Hf<sub>3</sub>AlN (hafnium aluminum nitride) in Cmcm by PET-OMat-S (machine-learned potential) → bulk modulus B<sub>0</sub> 146 GPa; vs lab value: Hf3AlN (phase not stated): bulk modulus = 149 GPa (ceramic)
Al5P4Sb in R3m, +1.5% uniaxial strain along [0001] by HSE03 → calculated lowest direct band-gap energy E<sub>dir</sub> 1.303 eV
NiZn<sub>7</sub> intermetallic in Fm-3m by r2SCAN → density of states N(E) averaged over approximately E<sub>F</sub> ± 0.2 eV 0.235 states/eV per atom
Ba2CN2Cl2 in C2/m by HSE06 → calculated electronic band gap 5.31 eV
C<sub>18</sub>H<sub>12</sub>N<sub>4</sub> in P-1, +1.5% biaxial strain in the (001) plane by r2SCAN+rVV10 (remark: doubtful) → harmonic mean of the directional hole effective masses 1.035 mₑ
SrInAs (strontium indium arsenide) in P-6m2 by HSE06 → density of states N(E) averaged over approximately E<sub>F</sub> ± 0.2 eV 0.341 states/eV per atom, mean Fermi speed 6.268 10⁵ m/s
Ba<sub>5</sub>Si (barium silicide) in P4/mmm by PBEsol → volume per atom 47.8 Å3/atom
MoP2 in Cmc21, +1.5% uniaxial strain along [100] by HSE06 → density of states N(E) averaged over approximately E<sub>F</sub> ± 0.2 eV 0.126 states/eV per atom, strain energy 3.168 meV per atom, tension-positive uniaxial stress 4.537 GPa
In<sub>3</sub>Ga<sub>4</sub>P<sub>3</sub>Sb<sub>4</sub> in R3m, +2.25% uniaxial strain along [0001] by r2SCAN → volume per atom 28.0 Å3/atom
Cu2CdGeTe4 in Fmm2 by r2SCAN → calculated electronic band gap 0.15 eV
SrAuCu4 in P-6m2 by r2SCAN → volume per atom 17.0 Å3/atom
C8O4Te2 in Pnnm, +3% biaxial strain in the (001) plane by rVV10 (remark: without LO-TO splitting) → highest Γ-point phonon frequency 1733 1/cm
MnFe<sub>6</sub> intermetallic in C2/m, +2% uniaxial strain along [010] by HSE06 (remark: not the ground state; doubtful: it relaxed to a cell whose proportions differ from the given one's by over 8%) → total magnetic moment per atom 3.16 μ_B/atom
CoAu5 in Cmmm, on the lattice of CoPt5 by PBEsol+DMFT → largest long-lived d-shell local moment in the paramagnetic state 1.535 Bohr magnetons, largest unscreened (instantaneous) d-shell local moment 1.789 Bohr magnetons, m*/m<sub>band</sub> 6.366
C<sub>16</sub>H<sub>4</sub>Br<sub>4</sub>N<sub>4</sub> in P-1 by CAM-B3LYP+SOC → calculated electronic band gap 4.76 eV
VRu<sub>5</sub>ZrN<sub>7</sub> (vanadium ruthenium zirconium nitride) in R3m, on the lattice of VTi5ZrN7 by PBEsol → density of states N(E) averaged over approximately E<sub>F</sub> ± 0.4 eV 0.713 states/eV per atom, spin polarisation of the electronic states near the Fermi level -5.40 %, maximum site-projected spin moment 0.369 Bohr magnetons
Cu<sub>2</sub>SnTe<sub>3</sub> (copper tin telluride) in Cc by r2SCAN → lattice parameter a 7.500 Å, b 12.97 Å, c-axis lattice parameter 7.516 Å, ρ 6.058 g/cc, average nearest-neighbor distance ⟨d<sub>NN</sub>⟩ 2.607 Å, conventional unit cell angle β 109.5 degrees; vs lab value: Cu2SnTe3 (phase not stated): density = 6.31 g/cm³ (X-ray)
BaTi2TlO6 in Cm by r2SCAN → density of states N(E) averaged over approximately E<sub>F</sub> ± 0.2 eV 0.446 states/eV per atom
Ti<sub>3</sub>Mo<sub>5</sub> intermetallic in Cmmm by MACE-MPA-0 (machine-learned potential) → bulk modulus B<sub>0</sub> 185 GPa
Mg4Cd4S7Se in P3m1 by GLLB-SC → harmonic mean of the directional hole effective masses 0.716 mₑ
BeHg4Se5 in I-4 by r2SCAN+D3(BJ) (remark: doubtful: it includes the strain energy of another functional's geometry) → E<sub>f</sub> -0.35 eV/atom
LuSeCl in Pmmn by rev-vdW-DF2 → volume per atom 27.1 Å3/atom
Zr3TiSb2As2 in P-6m2 by LDA → density of states N(E) averaged over approximately E<sub>F</sub> ± 0.4 eV 0.397 states/eV per atom
HgB2GeO6 in R-3 by MACE-MPA-0 (machine-learned potential) → lowest optical phonon frequency at Γ (imaginary shown as negative) 100.5 1/cm